{"compound": "(010)-oriented ordered PbSe₀.₆Te₀.₄ surface", "space_group": "No. 71", "system": "d_slab = 9.4 Å", "method": "PBEsol", "theoretical band-gap energy [eV]": 0.53}
{"compound": "(110)-oriented Ti₄AuIn₃ surface", "space_group": "No. 123", "system": "d_slab = 8.3 Å", "method": "PBEsol", "surface energy [J/m^2]": 1.49}
{"compound": "La₄Ni₃Pb₄", "space_group": "No. 146", "method": "r2SCAN-L", "mean density of states in a window of roughly ±0.4 eV centred on EF [states/eV per atom]": 0.745}
{"compound": "(112̄0)-oriented AgMnSe₂ surface", "space_group": "No. 164", "system": "d_slab = 7.5 Å", "method": "HSE06", "theoretical band-gap energy [eV]": 0.00}
{"compound": "Ba3Sr4O7", "space_group": "Immm", "system": "P substituting for O (site 4 of 4), 1 in 14", "method": "r2SCAN+D3(BJ)", "substitution energy [eV]": 5.43}
{"compound": "(100)-oriented Li₂RaGeSe₄ surface", "space_group": "No. 121", "system": "d_slab = 10.5 Å", "method": "PBEsol", "ionisation energy [eV]": 5.75}
{"compound": "(112̄0)-oriented BaZnAl₂ surface", "space_group": "No. 166", "system": "d_slab = 8.6 Å", "method": "HSE06", "remark": "doubtful: it includes the strain energy of another functional's geometry", "surface energy [J/m^2]": 0.62}
{"compound": "SrTaNO₂", "space_group": "No. 108", "method": "MACE-MPA-0+D3(BJ) (machine-learned potential)", "polycrystalline shear modulus in the Voigt-Reuss-Hill approximation [GPa]": 104.5, "polycrystalline Young's modulus (Hill) [GPa]": 259.2, "elastic stiffness constant C11 [GPa]": 286.8, "elastic stiffness constant C12 [GPa]": 106.2, "elastic stiffness constant C13 [GPa]": 97.30, "elastic stiffness constant C33 [GPa]": 322.0}
{"compound": "A15 V₃Co", "system": "substitutional Cu on the Co site, 1/8 substitution", "method": "HSE06", "substitution energy [eV]": 0.84}
{"compound": "ZrSe", "space_group": "No. 63", "method": "HSE06", "elastic-constant Debye temperature TD [K]": 405.6}
{"compound": "La2Al2Ge", "space_group": "Cmcm", "system": "(100) surface, 8.2 Å film", "method": "r2SCAN", "remark": "doubtful: the cells may differ in a second way, such as a distortion that only some of them made, so their differences needn't come from the stated change", "mean density of states in a window of roughly ±0.2 eV centred on EF [states/eV per atom]": 0.493}
{"compound": "Cu₂SiSe₄", "space_group": "No. 121", "system": "neutral Cu vacancy, 35-atom host supercell", "method": "PBEsol", "mean density of states in a window of roughly ±0.4 eV centred on EF [states/eV per atom]": 0.681}
{"compound": "(110)-oriented DyPd₂In surface", "space_group": "No. 225", "system": "d_slab = 4.7 Å", "method": "PBEsol", "mean nearest-neighbour (NN) spacing [Å]": 2.753, "vertical distance between the film's topmost and bottommost nuclei [Å]": 2.822, "minimum atomic pair distance r_min [Å]": 2.746}
{"compound": "La₂AuAl₆Ge₄", "space_group": "No. 166", "system": "neutral antisite Al on the Au sublattice, 52-atom host supercell", "method": "BEEF-vdW", "mean density of states in a window of roughly ±0.4 eV centred on EF [states/eV per atom]": 0.357}
{"compound": "La6Co2N", "space_group": "C2/m", "system": "(110) surface, 11.2 Å film", "method": "HSE06", "remark": "doubtful: it includes the strain energy of another functional's geometry", "surface energy [J/m^2]": 0.63}
{"compound": "Ca₂Cu₃ZnGe₄", "space_group": "No. 115", "method": "r2SCAN", "unit-cell parameter a [Å]": 4.110, "c lattice constant [Å]": 10.41}